Simulation summary

Compound  Functional  Remark  Result
Pmmn Cu3Al(001) on R-3 Y6WO12(10-11)  r²SCAN+rVV10  this method failed a lab check: work of separation  work of separation 2.33 J/m²
cubic InTe(100)/hexagonal LiO(10-12) interface  r²SCAN+rVV10  -  shortest nearest-neighbor distance across the interface 2.30 Å; interfacial dipole shift 0.86 eV